Simulation summary

zinc-blende carborundum, Si on the C site, 3C polytype, charge +1, spin 1/2, about Cs symmetry, nucleus: C with 4 Si at 1.85 to 1.90 Å, 3.18 Å from the atom with the most spin by HSE06 → carbon-13 contact hyperfine coupling 9.43 MHz, ¹³C anisotropic hyperfine parameter b (A∥ = a + 2b) 6.66 MHz, spin density integrated over the atom's Voronoi cell 0.059 electrons, net s-electron spin within the atom's projector augmented-wave sphere 0.002 electrons, Np↑ − Np↓ in the atom's PAW sphere 0.035 electrons
cubic diamond (carbon), substitutional Ni impurity, charge -2, spin 1, about C3v symmetry, nucleus: C with 4 C at 1.54 to 1.55 Å, 2.96 Å from the atom with the most spin, mean of 3 alike by HSE06 → carbon-13 contact hyperfine coupling 3.41 MHz, ¹³C anisotropic hyperfine parameter b (A∥ = a + 2b) 0.50 MHz, spin density integrated over the atom's Voronoi cell 0.009 electrons, net s-electron spin within the atom's projector augmented-wave sphere 0.001 electrons, Np↑ − Np↓ in the atom's PAW sphere 0.005 electrons